First-principles data

Q: What does HSE06 ΔSCF on r2SCAN+rVV10 geometries give for a C atom (in C2F3O2; bonded to 2 O and C) of the adsorbed product of the step OH* + CF3COOH → O2CCF3* + H2O on hydroxylated α-cristobalite SiO₂(101) (single silanols, 4.9 OH/nm²) (surface concentration Γ = 0.61 nm⁻²) (remark: not checked against measurements; the product may have lower forms; less sure, as electrons probably drifted into a level that the hole pulls down)?
A: The core-level C 1s binding-energy shift (relative to C bonded to 2 O and C in gaseous CF3COOH) is -0.73 eV.

Q: What does r2SCAN ΔSCF on r2SCAN+rVV10 geometries give for a C atom (bonded to 2 H and 2 C; one of 2 alike) of intact adsorbed (benzene)(1,3-cyclohexadiene)ruthenium on Ru(0001), with a quarter layer of O in hcp hollows (2×2) (coverage 0.99 per nm²) (remark: not checked against measurements; the hole is probably overscreened in this small cell)?
A: The core-level C 1s binding-energy shift (relative to C bonded to 2 H and 2 C in gaseous Ru(C6H6)(chd), after adding the adsorbate-free surface's work function) is -0.23 eV and the final-state (screening) part of the C 1s shift (relative to C bonded to 2 H and 2 C in gaseous Ru(C6H6)(chd), after adding the adsorbate-free surface's work function) is -1.48 eV.

Q: What does PBEsol ΔSCF on r2SCAN+rVV10 geometries give for a C atom (bonded to 3 H and O) of intact adsorbed Hf(MeCp)2Me(OMe) on hydroxylated monoclinic HfO₂(1̄11) surface (2.3 terminal OH/nm², 2.3 bridging OH/nm²) (surface concentration Γ = 0.76 nm⁻²) (remark: not checked against measurements)?
A: The core-level C 1s binding-energy shift (relative to C bonded to 3 H and O in gaseous Hf(MeCp)2Me(OMe)) is -0.67 eV.